PBEsol on HSE06 geometries run on hexagonal gallium nitride, Li_{Ga}-Fe_{Ga} pair, charge -2, spin 5/2, about Cs symmetry, nucleus: N with 3 Ga at 1.93 to 1.94 Å and 1 Fe at 2.02 Å, 2.02 Å from the atom with the most spin finished: ¹⁴N Fermi contact hyperfine constant = 6.00 MHz, ¹⁴N dipolar HFCC A_dip (A∥ = A_iso + 2A_dip) = 0.99 MHz, ¹⁴N NQCC = -0.79 MHz, site spin magnetisation (Voronoi-cell integration) = 0.169 electrons
DD-PBE0 on HSE06 geometries run on wurtzite AlN [P63mc], Cd on Al's site, charge 0, spin 1/2, about C3v symmetry, nucleus: N with 4 Al at 1.89 Å, 2.87 Å from the atom with the most spin, mean of 3 alike finished: ¹⁴N Fermi contact hyperfine constant = 2.74 MHz, ¹⁴N dipolar HFCC A_dip (A∥ = A_iso + 2A_dip) = 2.52 MHz, ¹⁴N NQCC = 0.16 MHz, site spin magnetisation (Voronoi-cell integration) = 0.044 electrons